Simulation summary

Calculations on MnHgTe2 (R3m) with PET-OMat-S (machine-learned potential) (remark: not the ground state) yield a C44 of 11.09 GPa, a νH of 0.341, a longitudinal wave speed cL in a polycrystal of 2.883 km s⁻¹, a polycrystalline shear wave velocity of 1.417 km s⁻¹ and an elastic-constant Debye temperature TD of 146.0 K.
With MACE-MPA-0 (machine-learned potential), we obtain for HfMoN2 (P-6m2) a C44 of 102.2 GPa, a νH of 0.305, a longitudinal wave speed cL in a polycrystal of 6.270 km s⁻¹, a polycrystalline shear wave velocity of 3.320 km s⁻¹ and an elastic-constant Debye temperature TD of 496.2 K.
With PET-OMAD-S (machine-learned potential), we obtain for tetragonal Nb2SiC (P4/mmm) a C44 of 52.70 GPa, a νH of 0.310, a longitudinal wave speed cL in a polycrystal of 6.943 km s⁻¹, a polycrystalline shear wave velocity of 3.644 km s⁻¹ and an elastic-constant Debye temperature TD of 505.4 K.
Calculations on HfTi2N3 (I4/mmm) with MACE-MPA-0 (machine-learned potential) yield a C44 of 118.0 GPa, a νH of 0.266, a longitudinal wave speed cL in a polycrystal of 7.308 km s⁻¹, a polycrystalline shear wave velocity of 4.126 km s⁻¹ and an elastic-constant Debye temperature TD of 625.0 K.
Calculations on rhombohedral ordered In0.5Ga0.5Se0.5Te0.5 (R3m) with PET-OMAD-S+D3(BJ) (machine-learned potential) yield a C44 of 16.20 GPa.
Calculations on trigonal TaMo2WCN3 (P3m1) with PET-OMat-S (machine-learned potential) yield a C44 of 215.0 GPa, a frequency of the highest optical mode at Γ in the computed cell of 659.6 cm^-1 and a mixing energy relative to TaMo3CN3 and TaW3CN3 in the P3m1 structure of -15.60 meV atom⁻¹.
With MACE-MPA-0+D3(BJ) (machine-learned potential), we obtain for Mg6TeSeO12 (R-3) a C44 of 75.73 GPa, a frequency of the highest optical mode at Γ in the computed cell of 773.8 cm^-1, a mixing energy relative to Mg3TeO6 and Mg3SeO6 in the R-3 structure of 7.901 meV atom⁻¹, a νH of 0.275, a longitudinal wave speed cL in a polycrystal of 7.537 km s⁻¹ and a polycrystalline shear wave velocity of 4.202 km s⁻¹.
With SevenNet-l3i5 (machine-learned potential), we obtain for chernovite-(Y) (yttrium orthoarsenate) a C44 of 56.17 GPa, a νH of 0.315, a longitudinal wave speed cL in a polycrystal of 6.469 km s⁻¹, a polycrystalline shear wave velocity of 3.362 km s⁻¹ and an elastic-constant Debye temperature TD of 468.8 K.
Calculations on trigonal AuCuSnBi (P3m1) with PET-OMat-S (machine-learned potential) yield a C44 of 18.32 GPa, a νH of 0.396, a longitudinal wave speed cL in a polycrystal of 2.911 km s⁻¹, a polycrystalline shear wave velocity of 1.207 km s⁻¹ and an elastic-constant Debye temperature TD of 143.1 K.
Calculations on ScInO3 (R3c) with SevenNet-l3i5 (machine-learned potential) yield a C44 of 66.21 GPa, a νH of 0.322, a longitudinal wave speed cL in a polycrystal of 6.706 km s⁻¹, a polycrystalline shear wave velocity of 3.433 km s⁻¹ and an elastic-constant Debye temperature TD of 492.0 K.
With PET-MAD-S 1.6 (machine-learned potential), we obtain for tetragonal Ti2HfCN2 (I4/mmm) a C44 of 131.8 GPa, a νH of 0.241, a longitudinal wave speed cL in a polycrystal of 7.599 km s⁻¹, a polycrystalline shear wave velocity of 4.438 km s⁻¹ and an elastic-constant Debye temperature TD of 666.7 K.
Calculations on tetragonal ordered Cd0.5Zn0.5O (P-4m2) with SevenNet-0 (machine-learned potential) yield a C44 of 40.68 GPa, a νH of 0.387, a longitudinal wave speed cL in a polycrystal of 5.001 km s⁻¹, a polycrystalline shear wave velocity of 2.150 km s⁻¹ and an elastic-constant Debye temperature TD of 296.0 K.
Calculations on HfWN2 (P-6m2) with PET-OMAD-S (machine-learned potential) yield a C44 of 160.3 GPa and a νH of 0.235.
Calculations on GaAl2InO6 (R3) with DFT-PBEsol yield a C44 of 91.15 GPa, a frequency of the highest optical mode at Γ in the computed cell of 677.9 cm^-1, a mixing energy relative to GaAl3O6 and GaIn3O6 in the R3 structure of 42.37 meV atom⁻¹, a νH of 0.293, a longitudinal wave speed cL in a polycrystal of 7.819 km s⁻¹ and a polycrystalline shear wave velocity of 4.234 km s⁻¹.
With SevenNet-l3i5 (machine-learned potential), we obtain for IrCuAl3 (P3m1) a C44 of 37.62 GPa, a νH of 0.354, a longitudinal wave speed cL in a polycrystal of 5.322 km s⁻¹, a polycrystalline shear wave velocity of 2.530 km s⁻¹ and an elastic-constant Debye temperature TD of 340.2 K.
With PET-OMat-S (machine-learned potential), we obtain for Ga2Al3As3Sb2 (R3m) a C44 of 29.32 GPa.
Calculations on rhombohedral ordered Hf0.25Zr0.25Ti0.5N (R-3m) with PET-MAD-S 1.6 (machine-learned potential) yield a C44 of 180.6 GPa, a νH of 0.241, a longitudinal wave speed cL in a polycrystal of 7.186 km s⁻¹, a polycrystalline shear wave velocity of 4.199 km s⁻¹ and an elastic-constant Debye temperature TD of 628.5 K.
Calculations on hexagonal CoCu (P-6m2) with MEAM (force field) yield a C44 of 52.06 GPa, a νH of 0.354, a longitudinal wave speed cL in a polycrystal of 5.673 km s⁻¹, a polycrystalline shear wave velocity of 2.695 km s⁻¹ and an elastic-constant Debye temperature TD of 398.6 K.
Calculations on MoWSi4 (P4/nmm) with DFT-PBE yield a C44 of 195.7 GPa.
Calculations on tetragonal Y2Sc3N5 (I4/mmm) with PET-OMat-S (machine-learned potential) yield a C44 of 135.1 GPa.
Calculations on trigonal InAl4GaAs6 (P3m1) with PET-MAD-S 1.6+D3(BJ) (machine-learned potential) yield a C44 of 29.68 GPa, a frequency of the highest optical mode at Γ in the computed cell of 392.0 cm^-1 and a mixing energy relative to InGa5As6 and InAl5As6 in the P3m1 structure of 0.375 meV atom⁻¹.
With MACE-MPA-0 (machine-learned potential), we obtain for tetragonal NbNiSi (P42/mmc) a C44 of 33.18 GPa, a νH of 0.383, a longitudinal wave speed cL in a polycrystal of 5.479 km s⁻¹, a polycrystalline shear wave velocity of 2.386 km s⁻¹ and an elastic-constant Debye temperature TD of 322.9 K.
With SevenNet-l3i5 (machine-learned potential), we obtain for tetragonal SrCuMnAs2 (I-4m2) (remark: doubtful: it relaxed to a cell whose proportions differ from the given one's by over 8%) a C44 of 15.48 GPa, a νH of 0.332, a longitudinal wave speed cL in a polycrystal of 3.588 km s⁻¹, a polycrystalline shear wave velocity of 1.801 km s⁻¹ and an elastic-constant Debye temperature TD of 219.2 K.
With SevenNet-l3i5 (machine-learned potential), we obtain for rhombohedral Ni4FeRu3 (R-3m) a C44 of 63.62 GPa and a νH of 0.355.